formula, symmetry, method, strongest Raman line [cm-1], strongest Raman line percent of area, strongest Raman line efficiency [×10⁻⁹ per cm per sr], total Raman efficiency [×10⁻⁹ per cm per sr], mean electronic permittivity
BaAg2SiSe3S, P1, r²SCAN+rVV10 and r²SCAN, 269, 30, 1000, 3400, 6.39